Calculated properties

When monoclinic Nb2NiSe2S4 [C2/m, no. 12] (300 K) is calculated with r2SCAN+rVV10, the κ_lat is 16 W/m·K, the kL (no isotope scattering) is 17 W/m·K, the lattice thermal conductivity of a polycrystal with 100 nm grains is 8.7 W/m·K, the lattice heat diffusivity is 8.8 mm²/s, the constant-volume volumetric heat capacity ρc_v is 1.87 MJ/(m³ K) and the specific-heat-weighted anharmonic phonon linewidth in percent of frequency is 0.69.
When δ′-SrSiO3 [P21/c] is calculated with DFT (r2SCAN), the average second-order on-site IFC of Sr atoms is 119 N/m, the average second-order on-site IFC of Si atoms is 747 N/m and the average second-order on-site IFC of O atoms is 302 N/m.
We ran DFT (r2SCAN) on Rb2KYF6 [Fm-3m] (remark: has imaginary modes) and found that its electronic contribution to the dielectric constant is 1.98, its n is 1.41, its double refraction is 0.000, its reflectivity below the band gap is 0.029, its electronic polarizability is 11.9 Å³ per formula unit and its max. polar LO freq. is 494 cm-1.
When holes in Al4GeO8 [C2/m] is calculated with HSE06 + SOC (remark: The holes are so heavy that they may hop rather than move in bands, which the calculation assumes), the S (900 K, doping 1e+18 cm⁻³) is 802 μV/K, the S (900 K, doping 1e+19 cm⁻³) is 603 μV/K, the S (900 K, doping 1e+20 cm⁻³) is 405 μV/K and the S (900 K, doping 1e+21 cm⁻³) is 208 μV/K.
When mobile electrons in tetragonal Al2AsP [I-42d, no. 122] is calculated with HSE06 + SOC, the S (300 K, doping 1e+18 cm⁻³) is -454 μV/K, the S (300 K, doping 1e+19 cm⁻³) is -260 μV/K, the S (300 K, doping 1e+20 cm⁻³) is -97 μV/K and the S (300 K, doping 1e+21 cm⁻³) is -24 μV/K.
We ran r2SCAN + SOC on orthorhombic WGe2 [Pnma, no. 62] (remark: The undoped crystal's own electrons and holes change the coefficient by 10 μV/K or more up to 10²¹ per cm³ at 300 K, up to 10²¹ at 600 K and up to 10²¹ at 900 K, and the second set's often at heavier doping and lower temperature too. Those values hang on the overlap, and on giving electrons and holes the same relaxation time. HSE06 gives these bands no gap) and found that its intrinsic c-axis conductivity normalised by the relaxation time τ at 300 K is 40 ×10¹⁸ per Ω m s, its intrinsic c-axis conductivity normalised by the relaxation time τ at 600 K is 40 ×10¹⁸ per Ω m s and its intrinsic c-axis conductivity normalised by the relaxation time τ at 900 K is 42 ×10¹⁸ per Ω m s.
When ZnSe [R3m] is calculated with DFT (r2SCAN), the effective longitudinal optical phonon frequency is 31 meV.
When tetragonal CoAsO4 [I41md, no. 109] (300 K) is calculated with r2SCAN+U, the median phonon mean free path for heat conduction is 73 nm, the median phonon group velocity (heat-carrying modes) is 5.0 km/s and the median relaxation time of heat-carrying phonons is 14 ps.